Relaxed structures from a DFT study of Co substituting for Si at the coherent interface of C54 TiSi2(001) with O-terminated α-quartz SiO2(0001)

They can include metastable forms and reference structures, such as a clean host or a free molecule. Learned potentials proposed many of the starting structures, and made any amorphous part.

A periodic cell (CoO36Si52Ti19), relaxed in r2SCAN with the first 18 atoms held:
108
Lattice="7.1153 4.1324 0 -7.1577 4.1324 0 -1.769 0.4366 24.2586" pbc="T T T"
Si -3.811 5.605 0.044
Si -1.422 1.471 0.061
Si 0.935 5.606 0.055
Si -5.928 4.084 0.247
Si -1.172 4.086 0.249
Si 3.59 4.079 0.243
Si -2.284 0.858 21.632
Si -4.676 4.954 21.62
Si 0.068 4.98 21.626
O -5.15 3.595 22.317
O -0.385 3.609 22.315
O -2.787 7.751 22.315
O -2.396 1.996 22.814
O -4.781 6.104 22.794
O -0.05 6.122 22.802
Ti -5.499 3.092 24.097
Ti -0.74 3.095 24.093
Ti -3.137 7.232 24.092
Ti -0.172 0.687 2.194
Si -2.567 2.083 2.248
Si 2.195 2.08 2.243
Ti -2.573 4.819 2.195
Ti 2.186 4.816 2.191
Si -0.209 6.214 2.244
Si -4.945 3.392 2.274
Si -0.187 3.394 2.279
Si 4.566 3.386 2.279
Si -0.148 2.072 4.381
Si -2.609 3.428 4.369
Si 2.16 3.423 4.363
Ti -4.956 4.817 4.382
Ti -0.203 4.825 4.388
Ti 4.565 4.814 4.385
Si -2.542 6.201 4.399
Si 2.216 6.199 4.373
Si -0.263 7.561 4.366
Si 0.968 1.36 6.509
Ti 3.368 2.749 6.535
Ti -1.378 2.751 6.514
Si 5.794 4.148 6.531
Si -3.716 4.197 6.513
Si 1.016 4.165 6.489
Si -1.415 5.486 6.55
Si 3.355 5.488 6.499
Ti 0.989 6.909 6.491
Ti -3.706 2.754 8.593
Ti 1.016 2.797 8.607
Si -6.171 4.149 8.644
Si 1.12 5.538 8.558
Si -1.306 1.426 8.708
Si -1.412 4.093 8.692
Si 3.396 4.144 8.669
Si -3.855 5.533 8.72
Ti -1.378 6.864 8.704
Si -0.2 5.336 10.487
Si -4.974 3.376 10.598
Co -0.426 3.044 10.701
Si 4.532 3.484 10.741
Si -2.519 1.987 10.761
Ti -2.721 4.742 10.84
Si 1.817 2.105 10.887
Ti 2.235 4.793 10.892
Ti -7.304 4.613 10.952
Si 3.247 2.883 12.565
Si -1.172 3.241 12.622
Ti -5.062 4.357 12.775
O 2.482 4.39 13.02
O -7.072 4.494 12.99
O -2.299 4.406 13.13
O -4.94 2.777 13.829
O -2.988 6.799 13.953
O -0.672 2.638 14.053
Si 2.517 5.438 14.316
Si -0.023 1.184 14.386
Si -2.323 5.424 14.455
O -5.606 5.429 14.851
O 4.003 5.433 14.938
O -0.832 5.595 14.984
O 1.555 4.825 15.478
O -0.785 0.498 15.615
O -3.232 4.748 15.602
Si 4.845 4.921 16.206
Si -4.724 4.973 16.177
Si 0.112 5.007 16.169
O -0.435 3.607 16.746
O -5.265 3.605 16.789
O 4.278 3.556 16.819
O -4.798 6.083 17.337
O -2.256 1.89 17.378
O 0.077 6.016 17.422
Si -1.346 3.076 17.982
Si 3.321 3.061 18.022
Si 0.963 7.208 18.038
O -7.125 4.208 18.633
O -2.319 4.21 18.582
O 2.396 4.235 18.611
O -5.171 2.577 19.211
O -0.392 2.567 19.176
O -2.906 6.637 19.208
Si -7.047 5.311 19.824
Si -2.3 5.271 19.811
Si 2.464 5.313 19.826
O -3.141 1.341 20.345
O -5.532 5.458 20.338
O -0.798 5.476 20.345
O -3.168 4.784 21.073
O -7.927 4.873 21.093
O 1.581 4.851 21.084

A periodic cell (CoO36Si52Ti19, net moment 1.3 μB), relaxed in r2SCAN with the first 18 atoms held:
108
Lattice="7.1153 4.1324 0 -7.1577 4.1324 0 -1.769 0.4366 24.2586" pbc="T T T"
Si -3.811 5.605 0.044
Si -1.422 1.471 0.061
Si 0.935 5.606 0.055
Si -5.928 4.084 0.247
Si -1.172 4.086 0.249
Si 3.59 4.079 0.243
Si -2.284 0.858 21.632
Si -4.676 4.954 21.62
Si 0.068 4.98 21.626
O -5.15 3.595 22.317
O -0.385 3.609 22.315
O -2.787 7.751 22.315
O -2.396 1.996 22.814
O -4.781 6.104 22.794
O -0.05 6.122 22.802
Ti -5.499 3.092 24.097
Ti -0.74 3.095 24.093
Ti -3.137 7.232 24.092
Ti -0.174 0.68 2.204
Si 2.192 2.068 2.249
Ti -2.573 4.81 2.203
Ti 2.184 4.809 2.194
Si -2.566 2.076 2.256
Si -4.948 3.388 2.281
Si -0.192 3.384 2.283
Si 4.566 3.382 2.281
Si -0.207 6.209 2.254
Si -0.143 2.064 4.402
Si -2.597 3.414 4.387
Si 2.161 3.414 4.368
Ti -4.948 4.809 4.399
Ti -0.191 4.809 4.397
Ti 4.567 4.807 4.395
Si -2.538 6.186 4.395
Si 2.219 6.192 4.384
Si -0.244 7.553 4.377
Si 0.975 1.345 6.526
Ti 3.381 2.743 6.522
Si -3.72 4.15 6.526
Si 1.043 4.133 6.514
Si 5.786 4.149 6.527
Si -1.405 5.474 6.527
Si 3.335 5.479 6.514
Ti 0.992 6.871 6.515
Ti -1.376 2.737 6.554
Ti -3.689 2.734 8.647
Si 3.382 4.144 8.646
Si 1.005 5.481 8.63
Ti -1.384 6.874 8.64
Si -1.363 1.34 8.726
Ti 0.989 2.74 8.672
Si -6.117 4.119 8.653
Si -1.364 4.148 8.704
Si -3.796 5.516 8.681
Si -4.943 3.378 10.675
Si 4.537 3.51 10.69
Si -0.084 6.113 10.701
Si 2.173 2.005 10.776
Si -0.172 3.584 10.793
Si -2.577 1.909 10.878
Ti -7.232 4.735 10.937
Ti 2.199 4.766 10.94
Ti -2.634 4.871 10.863
Co 3.283 2.938 12.499
Si -1.51 3.05 12.569
Ti -4.987 4.461 12.836
O 2.297 4.611 12.9
O -6.974 4.654 12.949
O -2.465 4.391 13.088
O -4.969 2.9 13.866
O -0.771 2.662 13.988
O -2.861 6.842 13.989
Si 2.461 5.511 14.263
Si -0.029 1.276 14.377
Si -2.331 5.426 14.433
O 3.97 5.453 14.848
O -5.621 5.541 14.871
O -0.817 5.466 14.926
O 1.58 4.869 15.475
O -0.808 0.525 15.555
O -3.251 4.752 15.589
Si 4.807 4.941 16.125
Si 0.122 4.981 16.145
Si -4.732 5.008 16.172
O -5.309 3.641 16.76
O -0.379 3.575 16.754
O 4.258 3.593 16.791
O -2.28 1.919 17.299
O 0.054 6.017 17.381
O -4.783 6.084 17.362
Si -1.348 3.062 17.952
Si 3.338 3.076 18.011
Si 0.944 7.203 18.005
O -7.143 4.183 18.64
O -2.305 4.21 18.56
O 2.4 4.227 18.625
O -0.43 2.533 19.169
O -5.177 2.57 19.173
O -2.874 6.648 19.186
Si -7.058 5.292 19.82
Si -2.296 5.27 19.789
Si 2.462 5.321 19.819
O -5.547 5.454 20.346
O -0.799 5.466 20.346
O -3.145 1.352 20.352
O -3.175 4.791 21.053
O -7.928 4.862 21.103
O 1.582 4.869 21.088

A periodic cell (CoO36Si52Ti19, net moment 0.7 μB), relaxed in r2SCAN with the first 18 atoms held:
108
Lattice="7.1153 4.1324 0 -7.1577 4.1324 0 -1.769 0.4366 24.2586" pbc="T T T"
Si -3.811 5.605 0.044
Si -1.422 1.471 0.061
Si 0.935 5.606 0.055
Si -5.928 4.084 0.247
Si -1.172 4.086 0.249
Si 3.59 4.079 0.243
Si -2.284 0.858 21.632
Si -4.676 4.954 21.62
Si 0.068 4.98 21.626
O -5.15 3.595 22.317
O -0.385 3.609 22.315
O -2.787 7.751 22.315
O -2.396 1.996 22.814
O -4.781 6.104 22.794
O -0.05 6.122 22.802
Ti -5.499 3.092 24.097
Ti -0.74 3.095 24.093
Ti -3.137 7.232 24.092
Ti -0.175 0.668 2.195
Si 2.191 2.061 2.244
Ti -2.579 4.799 2.196
Ti 2.181 4.798 2.191
Si -2.568 2.064 2.253
Si -4.95 3.374 2.276
Si -0.193 3.373 2.28
Si 4.567 3.372 2.276
Si -0.21 6.195 2.254
Si -0.13 2.044 4.391
Si -2.591 3.402 4.369
Si 2.168 3.402 4.363
Ti -4.948 4.795 4.39
Ti -0.185 4.794 4.396
Ti 4.578 4.788 4.391
Si -2.542 6.173 4.388
Si 2.221 6.171 4.379
Si -0.245 7.541 4.375
Si 0.965 1.302 6.536
Ti -1.378 2.701 6.518
Ti 3.378 2.716 6.523
Si -3.724 4.141 6.501
Si 1.027 4.093 6.514
Si 5.811 4.136 6.549
Si 3.349 5.441 6.492
Si -1.399 5.484 6.517
Ti 0.997 6.857 6.505
Ti -3.686 2.71 8.568
Si -1.382 4.135 8.611
Si 1.037 5.455 8.615
Ti 1.014 2.702 8.659
Si -6.071 4.064 8.688
Si 3.385 4.115 8.652
Si -3.755 5.465 8.674
Ti -1.377 6.862 8.683
Si -1.412 1.373 8.793
Si -0.487 3.233 10.627
Si -4.713 3.23 10.712
Si 4.576 3.786 10.728
Si -0.071 6.006 10.67
Si 2.165 1.919 10.787
Ti -2.544 4.85 10.823
Co -2.509 2 10.901
Ti -7.2 4.673 10.937
Ti 2.14 4.718 10.856
Si 3.278 2.989 12.534
Si -1.923 2.837 12.741
Ti -4.94 4.459 12.789
O 2.4 4.399 13.009
O -6.948 4.612 12.953
O -2.573 4.391 13.163
O -5 2.822 13.82
O -0.791 2.666 13.936
O -2.965 6.853 13.909
Si -0.04 1.276 14.343
Si 2.447 5.477 14.287
Si -2.389 5.451 14.454
O 3.936 5.475 14.923
O -5.663 5.577 14.909
O -0.885 5.566 14.944
O -0.837 0.528 15.523
O 1.511 4.849 15.46
O -3.296 4.838 15.633
Si 0.066 5.012 16.141
Si 4.811 4.936 16.164
Si -4.792 5.043 16.204
O -0.46 3.607 16.725
O -5.325 3.649 16.768
O 4.246 3.569 16.783
O -2.267 1.888 17.354
O 0.037 6.029 17.391
O -4.83 6.105 17.405
Si -1.359 3.072 17.969
Si 3.326 3.083 18.026
Si 0.93 7.213 18.018
O -7.153 4.205 18.635
O -2.326 4.209 18.576
O 2.41 4.259 18.617
O -5.19 2.585 19.184
O -0.402 2.563 19.162
O -2.876 6.655 19.191
Si -7.054 5.312 19.82
Si -2.298 5.277 19.8
Si 2.463 5.338 19.826
O -5.541 5.456 20.34
O -0.797 5.47 20.342
O -3.144 1.365 20.354
O -3.172 4.796 21.062
O -7.929 4.876 21.093
O 1.581 4.867 21.083

A periodic cell (CoO36Si52Ti19, net moment 1.6 μB), relaxed in r2SCAN with the first 18 atoms held:
108
Lattice="7.1153 4.1324 0 -7.1577 4.1324 0 -1.769 0.4366 24.2586" pbc="T T T"
Si -3.811 5.605 0.044
Si -1.422 1.471 0.061
Si 0.935 5.606 0.055
Si -5.928 4.084 0.247
Si -1.172 4.086 0.249
Si 3.59 4.079 0.243
Si -2.284 0.858 21.632
Si -4.676 4.954 21.62
Si 0.068 4.98 21.626
O -5.15 3.595 22.317
O -0.385 3.609 22.315
O -2.787 7.751 22.315
O -2.396 1.996 22.814
O -4.781 6.104 22.794
O -0.05 6.122 22.802
Ti -5.499 3.092 24.097
Ti -0.74 3.095 24.093
Ti -3.137 7.232 24.092
Ti -0.166 0.689 2.198
Si 2.2 2.078 2.243
Ti -2.565 4.819 2.198
Ti 2.192 4.817 2.188
Si -0.201 6.215 2.244
Si -2.558 2.086 2.252
Si -4.936 3.396 2.273
Si -0.181 3.395 2.28
Si 4.575 3.388 2.277
Si -0.132 2.07 4.388
Si -2.582 3.43 4.385
Si 2.184 3.426 4.357
Ti -4.925 4.814 4.386
Ti -0.178 4.822 4.393
Ti 4.588 4.814 4.386
Si -2.513 6.195 4.394
Si 2.236 6.199 4.366
Si -0.23 7.562 4.363
Si 1.012 1.365 6.494
Ti -1.343 2.753 6.541
Ti 3.398 2.758 6.51
Si 5.813 4.146 6.521
Si -3.689 4.19 6.535
Si 1.056 4.153 6.493
Si -1.402 5.472 6.55
Si 3.369 5.522 6.489
Ti 1.01 6.887 6.483
Ti -3.642 2.759 8.633
Ti 1.063 2.751 8.621
Si -6.145 4.154 8.587
Si 3.399 4.189 8.602
Si 1.061 5.505 8.588
Si -1.319 1.357 8.704
Si -1.253 4.114 8.75
Si -3.818 5.572 8.73
Ti -1.368 6.874 8.67
Si -4.919 3.639 10.549
Si -0.031 6.05 10.639
Si 4.355 3.43 10.654
Si -2.518 1.921 10.831
Ti -2.581 4.843 10.805
Ti 2.253 4.953 10.83
Co 2.238 2.001 10.93
Si 0.194 3.341 10.882
Ti -7.298 4.654 10.898
Si -1.421 3.077 12.48
Si 3.05 2.928 12.658
Ti -5.191 4.337 12.855
O -7.15 4.539 12.975
O -2.352 4.463 13.013
O 2.444 4.466 13.037
O -5.04 2.782 13.877
O -3.002 6.835 13.88
O -0.833 2.642 13.971
Si -0.133 1.242 14.363
Si -2.37 5.428 14.367
Si 2.448 5.454 14.367
O -5.706 5.479 14.839
O 3.918 5.472 15.007
O -0.907 5.596 14.973
O -3.327 4.76 15.488
O 1.475 4.795 15.483
O -0.85 0.527 15.603
Si -4.79 4.983 16.136
Si 4.794 4.921 16.233
Si 0.027 4.999 16.159
O -5.318 3.605 16.746
O -0.517 3.594 16.726
O 4.246 3.533 16.806
O -4.82 6.064 17.324
O -2.291 1.856 17.434
O 0.029 6.01 17.411
Si 3.299 3.036 18.019
Si -1.375 3.058 17.997
Si 0.938 7.196 18.014
O -7.132 4.199 18.631
O -2.34 4.194 18.598
O 2.382 4.212 18.613
O -5.173 2.559 19.166
O -0.383 2.563 19.165
O -2.918 6.622 19.199
Si -7.045 5.305 19.819
Si -2.305 5.267 19.817
Si 2.461 5.307 19.814
O -3.146 1.338 20.343
O -5.53 5.449 20.331
O -0.8 5.474 20.342
O -3.166 4.786 21.084
O -7.928 4.876 21.088
O 1.578 4.859 21.076

A periodic cell (CoO36Si52Ti19), relaxed in r2SCAN with the first 18 atoms held:
108
Lattice="7.1153 4.1324 0 -7.1577 4.1324 0 -1.769 0.4366 24.2586" pbc="T T T"
Si -3.811 5.605 0.044
Si -1.422 1.471 0.061
Si 0.935 5.606 0.055
Si -5.928 4.084 0.247
Si -1.172 4.086 0.249
Si 3.59 4.079 0.243
Si -2.284 0.858 21.632
Si -4.676 4.954 21.62
Si 0.068 4.98 21.626
O -5.15 3.595 22.317
O -0.385 3.609 22.315
O -2.787 7.751 22.315
O -2.396 1.996 22.814
O -4.781 6.104 22.794
O -0.05 6.122 22.802
Ti -5.499 3.092 24.097
Ti -0.74 3.095 24.093
Ti -3.137 7.232 24.092
Ti -0.185 0.658 2.198
Si 2.182 2.046 2.247
Ti -2.585 4.786 2.201
Ti 2.173 4.788 2.193
Si -2.575 2.054 2.256
Si -4.959 3.362 2.28
Si -0.202 3.359 2.278
Si 4.556 3.362 2.279
Si -0.218 6.186 2.252
Si -0.156 2.041 4.4
Si -2.611 3.387 4.386
Si 2.139 3.389 4.371
Ti -4.964 4.785 4.398
Ti -0.195 4.776 4.391
Ti 4.547 4.784 4.397
Si -2.555 6.156 4.387
Si 2.215 6.16 4.393
Si -0.253 7.525 4.364
Si 0.952 1.322 6.532
Ti 3.371 2.709 6.516
Si -3.755 4.107 6.53
Si 1.023 4.085 6.531
Si 5.772 4.111 6.508
Si -1.427 5.415 6.49
Si 3.305 5.408 6.545
Ti 0.963 6.84 6.508
Ti -1.408 2.672 6.563
Si -6.126 4.109 8.645
Si 0.947 5.47 8.637
Ti -1.409 6.803 8.558
Ti -3.714 2.697 8.65
Ti 0.961 2.703 8.714
Si 3.413 4.046 8.713
Si -1.389 4.105 8.676
Si -3.818 5.478 8.666
Si -1.396 1.243 8.786
Si -5.01 3.31 10.663
Co 4.885 3.676 10.653
Si -0.248 6.19 10.71
Si 2.285 2.053 10.813
Si -0.202 3.658 10.802
Ti -2.649 4.775 10.773
Ti 2.139 4.77 10.793
Si -2.617 1.825 10.88
Ti -0.042 0.647 10.992
Si 3.65 3.314 12.379
Si -1.549 3.049 12.524
Ti -4.936 4.411 12.783
O 2.558 4.518 12.955
O -6.903 4.715 12.978
O -2.571 4.396 13.074
O -4.995 2.843 13.826
O -3.049 6.798 13.833
O -0.828 2.699 13.978
Si 2.487 5.499 14.289
Si -0.021 1.349 14.381
Si -2.4 5.429 14.381
O -5.642 5.648 14.928
O -0.899 5.577 14.884
O 3.948 5.489 14.961
O 1.491 4.845 15.392
O -0.81 0.556 15.538
O -3.287 4.835 15.585
Si 0.054 5.033 16.09
Si 4.838 4.955 16.186
Si -4.764 5.066 16.195
O -0.463 3.637 16.708
O 4.283 3.578 16.794
O -5.305 3.67 16.75
O 0.044 6.062 17.331
O -2.247 1.904 17.377
O -4.782 6.105 17.414
Si -1.342 3.1 17.968
Si 3.355 3.097 18.033
Si 0.937 7.23 17.991
O -7.144 4.221 18.615
O -2.314 4.232 18.573
O 2.424 4.269 18.607
O -5.198 2.585 19.163
O -0.375 2.586 19.153
O -2.861 6.678 19.212
Si -7.049 5.323 19.808
Si -2.295 5.29 19.807
Si 2.461 5.347 19.819
O -5.538 5.455 20.339
O -0.793 5.477 20.344
O -3.151 1.375 20.359
O -3.171 4.797 21.061
O -7.935 4.883 21.074
O 1.579 4.87 21.074

A periodic cell (CoO36Si52Ti19, net moment 0.5 μB), relaxed in r2SCAN with the first 18 atoms held:
108
Lattice="7.1153 4.1324 0 -7.1577 4.1324 0 -1.769 0.4366 24.2586" pbc="T T T"
Si -3.811 5.605 0.044
Si -1.422 1.471 0.061
Si 0.935 5.606 0.055
Si -5.928 4.084 0.247
Si -1.172 4.086 0.249
Si 3.59 4.079 0.243
Si -2.284 0.858 21.632
Si -4.676 4.954 21.62
Si 0.068 4.98 21.626
O -5.15 3.595 22.317
O -0.385 3.609 22.315
O -2.787 7.751 22.315
O -2.396 1.996 22.814
O -4.781 6.104 22.794
O -0.05 6.122 22.802
Ti -5.499 3.092 24.097
Ti -0.74 3.095 24.093
Ti -3.137 7.232 24.092
Ti -0.169 0.679 2.198
Si 2.199 2.072 2.248
Ti -2.572 4.813 2.201
Ti 2.19 4.81 2.197
Si -2.562 2.077 2.252
Si -4.944 3.385 2.278
Si -0.187 3.389 2.283
Si 4.571 3.383 2.28
Si -0.204 6.205 2.255
Si -0.125 2.062 4.387
Si -2.59 3.417 4.372
Si 2.179 3.414 4.375
Ti -4.937 4.809 4.393
Ti -0.179 4.807 4.403
Ti 4.582 4.808 4.392
Si -2.53 6.194 4.4
Si 2.231 6.187 4.386
Si -0.233 7.55 4.37
Si 0.988 1.349 6.522
Ti -1.358 2.732 6.516
Ti 3.4 2.738 6.547
Si 1.052 4.125 6.518
Si 5.818 4.142 6.522
Si -3.706 4.16 6.515
Si -1.403 5.474 6.535
Si 3.357 5.475 6.507
Ti 0.999 6.885 6.511
Ti -3.693 2.738 8.607
Si 1.002 5.493 8.615
Si -1.328 1.356 8.679
Ti 1.057 2.74 8.681
Si -6.125 4.146 8.654
Si -1.338 4.11 8.665
Si 3.437 4.151 8.677
Si -3.738 5.476 8.708
Ti -1.367 6.867 8.671
Si -4.947 3.37 10.634
Si -0.182 3.475 10.746
Si -0.074 6.083 10.699
Si -2.502 1.974 10.75
Si 4.647 3.562 10.772
Ti 2.191 4.839 10.845
Si 2.186 1.979 10.864
Ti -2.588 4.663 10.928
Ti -0.09 0.681 10.998
Co -1.496 3.017 12.394
Si 3.333 3.071 12.581
Ti -4.959 4.314 12.842
O 2.488 4.487 12.975
O -6.929 4.639 12.972
O -2.78 4.486 13.073
O -5.06 2.771 13.86
O -0.622 2.778 14.031
O -3.083 6.833 13.996
Si 2.468 5.451 14.348
Si 0.003 1.37 14.365
Si -2.435 5.389 14.409
O -5.563 5.488 14.864
O -0.91 5.541 14.856
O 3.948 5.464 14.956
O 1.49 4.797 15.449
O -0.782 0.559 15.534
O -3.233 4.768 15.667
Si 0.018 4.997 16.081
Si 4.864 4.938 16.174
Si -4.735 5 16.204
O -0.478 3.623 16.747
O -5.288 3.624 16.787
O 4.3 3.567 16.795
O 0.004 6.052 17.31
O -2.257 1.876 17.38
O -4.797 6.097 17.374
Si -1.362 3.071 17.982
Si 3.352 3.074 18.009
Si 0.911 7.192 17.994
O -7.155 4.195 18.626
O -2.341 4.187 18.61
O 2.423 4.236 18.612
O -0.391 2.561 19.169
O -2.877 6.646 19.199
O 1.877 6.676 19.179
Si -7.053 5.301 19.809
Si -2.301 5.273 19.81
Si 2.454 5.315 19.818
O -5.54 5.44 20.339
O -0.797 5.471 20.346
O -3.158 1.364 20.363
O -3.165 4.804 21.087
O 1.581 4.848 21.088
O -7.931 4.873 21.09

A periodic cell (CoO36Si52Ti19, net moment 1.4 μB), relaxed in r2SCAN with the first 18 atoms held:
108
Lattice="7.1153 4.1324 0 -7.1577 4.1324 0 -1.769 0.4366 24.2586" pbc="T T T"
Si -3.811 5.605 0.044
Si -1.422 1.471 0.061
Si 0.935 5.606 0.055
Si -5.928 4.084 0.247
Si -1.172 4.086 0.249
Si 3.59 4.079 0.243
Si -2.284 0.858 21.632
Si -4.676 4.954 21.62
Si 0.068 4.98 21.626
O -5.15 3.595 22.317
O -0.385 3.609 22.315
O -2.787 7.751 22.315
O -2.396 1.996 22.814
O -4.781 6.104 22.794
O -0.05 6.122 22.802
Ti -5.499 3.092 24.097
Ti -0.74 3.095 24.093
Ti -3.137 7.232 24.092
Ti -0.167 0.688 2.199
Si 2.201 2.081 2.249
Ti -2.568 4.819 2.199
Ti 2.193 4.817 2.196
Si -2.56 2.086 2.251
Si -4.941 3.394 2.279
Si -0.183 3.393 2.282
Si 4.572 3.39 2.279
Si -0.202 6.212 2.25
Si -0.131 2.07 4.393
Si -2.583 3.425 4.377
Si 2.171 3.428 4.377
Ti -4.934 4.819 4.393
Ti -0.172 4.815 4.398
Ti 4.579 4.817 4.388
Si -2.524 6.197 4.393
Si 2.239 6.199 4.385
Si -0.23 7.56 4.368
Si 1.01 1.384 6.525
Ti -1.356 2.748 6.542
Ti 3.407 2.758 6.527
Si -3.711 4.163 6.522
Si 1.063 4.162 6.543
Si 5.821 4.164 6.503
Si -1.395 5.474 6.518
Si 3.347 5.481 6.523
Ti 1.005 6.888 6.505
Ti -3.664 2.744 8.633
Si -6.136 4.158 8.621
Ti -1.347 6.881 8.618
Si -1.341 1.351 8.692
Ti 1.026 2.773 8.693
Si -1.356 4.149 8.69
Si 3.482 4.134 8.695
Si -3.762 5.517 8.661
Si 1.021 5.56 8.688
Si -5.12 3.259 10.581
Co -0.207 6.238 10.706
Si -2.54 1.867 10.812
Si 2.144 1.947 10.808
Si -0.152 3.864 10.774
Ti -2.698 4.709 10.809
Ti 2.239 4.758 10.835
Si -2.414 7.475 10.802
Ti -0.099 0.667 10.91
Si 3.242 2.965 12.542
Si -1.48 3.058 12.475
Ti -5.054 4.324 12.747
O -7.015 4.619 12.941
O 2.471 4.423 13.004
O -2.562 4.326 13.083
O -5.039 2.777 13.839
O -0.786 2.666 13.932
O -3.071 6.743 13.924
Si -0.053 1.279 14.345
Si 2.453 5.447 14.318
Si -2.42 5.344 14.402
O -5.655 5.528 14.871
O -0.918 5.516 14.902
O 3.93 5.454 14.954
O 1.483 4.802 15.449
O -0.832 0.535 15.537
O -3.303 4.726 15.599
Si 0.03 4.984 16.116
Si 4.813 4.918 16.182
Si -4.789 4.99 16.174
O -0.49 3.582 16.714
O 4.263 3.54 16.786
O -5.352 3.616 16.752
O -2.276 1.857 17.384
O 0.003 6.011 17.36
O -4.81 6.066 17.365
Si -1.366 3.05 17.975
Si 3.328 3.047 18.012
Si 0.907 7.18 18.003
O -7.16 4.176 18.64
O -2.329 4.182 18.592
O 2.407 4.216 18.613
O -5.204 2.542 19.156
O -0.386 2.546 19.151
O -2.885 6.628 19.188
Si -7.051 5.293 19.814
Si -2.299 5.26 19.806
Si 2.46 5.307 19.813
O -3.15 1.35 20.349
O -5.536 5.439 20.332
O -0.797 5.465 20.34
O -3.168 4.791 21.075
O -7.929 4.877 21.093
O 1.579 4.856 21.079

A periodic cell (CoO36Si52Ti19), relaxed in r2SCAN with the first 18 atoms held:
108
Lattice="7.1153 4.1324 0 -7.1577 4.1324 0 -1.769 0.4366 24.2586" pbc="T T T"
Si -3.811 5.605 0.044
Si -1.422 1.471 0.061
Si 0.935 5.606 0.055
Si -5.928 4.084 0.247
Si -1.172 4.086 0.249
Si 3.59 4.079 0.243
Si -2.284 0.858 21.632
Si -4.676 4.954 21.62
Si 0.068 4.98 21.626
O -5.15 3.595 22.317
O -0.385 3.609 22.315
O -2.787 7.751 22.315
O -2.396 1.996 22.814
O -4.781 6.104 22.794
O -0.05 6.122 22.802
Ti -5.499 3.092 24.097
Ti -0.74 3.095 24.093
Ti -3.137 7.232 24.092
Ti -0.162 0.707 2.2
Si 2.203 2.099 2.245
Ti -2.562 4.835 2.201
Ti 2.198 4.835 2.193
Si -0.199 6.231 2.247
Si -2.554 2.101 2.251
Si -4.934 3.413 2.279
Si -0.18 3.41 2.285
Si 4.579 3.408 2.279
Si -0.126 2.097 4.405
Si 2.166 3.447 4.369
Si -2.579 3.45 4.378
Ti -4.945 4.843 4.39
Ti -0.177 4.844 4.395
Ti 4.58 4.836 4.39
Si -2.529 6.215 4.392
Si 2.231 6.217 4.376
Si -0.242 7.588 4.37
Ti -1.357 2.784 6.547
Ti 3.403 2.799 6.518
Si -3.705 4.211 6.493
Si 1.057 4.178 6.524
Si 5.833 4.211 6.533
Si -1.382 5.536 6.526
Si 3.356 5.529 6.508
Ti 1.011 6.936 6.488
Si 0.992 1.386 6.556
Ti -3.669 2.824 8.609
Si 3.441 4.207 8.634
Si -3.746 5.557 8.646
Si 1.063 5.602 8.62
Ti 1.032 2.8 8.7
Si -6.038 4.143 8.7
Si -1.335 4.186 8.668
Ti -1.359 6.937 8.657
Si -1.372 1.44 8.766
Si 4.623 3.627 10.72
Ti -2.527 4.911 10.747
Si 0.025 6.225 10.695
Co -5.033 3.172 10.753
Si -0.157 3.698 10.784
Ti 2.187 4.776 10.825
Si -4.948 5.975 10.768
Ti -0.073 0.67 10.912
Si -2.791 2.091 10.877
Si -1.492 3.037 12.494
Si 3.3 2.985 12.472
Ti -4.952 4.067 12.658
O -6.885 4.579 12.929
O 2.434 4.361 13.004
O -2.576 4.303 13.087
O -0.798 2.596 13.93
O -5.069 2.696 13.91
O -3.115 6.691 13.887
Si -0.005 1.234 14.331
Si 2.437 5.351 14.338
Si -2.441 5.324 14.411
O 3.922 5.373 14.945
O -0.931 5.489 14.895
O -5.668 5.576 14.944
O -0.829 0.457 15.483
O 1.464 4.724 15.467
O -3.315 4.709 15.61
Si 0.01 4.954 16.118
Si 4.835 4.859 16.162
Si -4.798 4.984 16.198
O -0.525 3.562 16.713
O -5.361 3.598 16.755
O -2.881 7.621 16.783
O -2.261 1.804 17.362
O -4.793 6.028 17.418
O -0.004 5.989 17.354
Si -1.385 3.014 17.973
Si -3.812 7.156 18.025
Si 0.9 7.158 18.001
O -2.349 4.14 18.604
O -7.167 4.15 18.647
O 2.428 4.199 18.618
O -0.393 2.522 19.144
O -2.859 6.613 19.198
O 1.905 6.654 19.153
Si -2.297 5.233 19.807
Si -7.052 5.276 19.813
Si 2.463 5.294 19.814
O -3.148 1.351 20.35
O -5.537 5.431 20.331
O -0.792 5.441 20.332
O -3.166 4.785 21.083
O -7.928 4.872 21.098
O 1.582 4.851 21.085
